[RPBE//r2SCAN+rVV10] hydroxylated monoclinic HfO2(-111), with 2.3 terminal OH and 2.3 bridging OH per nm², reaction O-H* + O-Mg(C5H5)* → (O)2Mg* + CpH (later ligand exchange; following O-H* + MgCp2 → O-Mg(C5H5)* + CpH; the grafted Mg is bonded to two O and one OH of the surface), 1.31 nm² cell (remark: r2SCAN+rVV10 missed its lab check on barriers): activation energy Ea = 0.94 eV, transition-state energy relative to the adsorbed products = 0.05 eV, overall activation energy (maximum energy increase from any state to any later state, including desorption) = 1.39 eV
[PBEsol ΔSCF on r2SCAN+rVV10 geometries] a-SiO₂ (4.1 OH/nm²), Cl atom (in ClP; bonded to P) of the adsorbed product of the step O-H* + O-PCl2* → (O)2PCl* + HCl (earlier: PCl3 binds at O-H and loses Cl as HCl), areal coverage of 0.69 per square nanometer (remark: its lab check passed, but had no case like this; one small patch, and a learned potential made the glass; the surface is metastable, as it has a lower form; the product may have lower forms): Cl 2p3/2 binding energy (referenced to the vacuum level of the adsorbate-free surface, calibrated to one measured line) = 205.33 eV